Calculated properties

compound, case, functional, remark, work function of the uncoated surface [eV]
bare Ir(111) substrate, "ordered monolayer of the carboxylic acid C7H6O2 (R-COOH → RCOO* + ½ H2, R = phenyl), 4.49 molecules per nm², 2 per cell", rev-vdW-DF2, not checked against measurements, 5.79